DFT results

- PdAsSe (space group P2_13), (100)-oriented surface: r²SCAN γ_surf 0.48 J/m2
- WS3 (space group P21/m), (100) surface: r²SCAN+rVV10 γ_surf 0.20 J/m2
- Y4Sb3 (space group I-43d), (110)-oriented surface: GGA-PBE γ_surf 0.96 J/m2
- TiAs (space group P6_3/mmc), (10-11)-oriented surface: r²SCAN γ_surf 1.31 J/m2
- V5Pt (space group P-3m1), (01-12)-oriented surface: GGA-PBE γ_surf 2.58 J/m2
- CsV3SnSb4 (space group P6/mmm), (0001)-oriented surface: r²SCAN+rVV10 γ_surf 0.30 J/m2
- BaPtP (space group P2_13), (100)-oriented surface: r²SCAN+rVV10 γ_surf 0.96 J/m2
- KMgH2F (space group P4/mmm), (100)-oriented surface: r²SCAN+rVV10 γ_surf 0.56 J/m2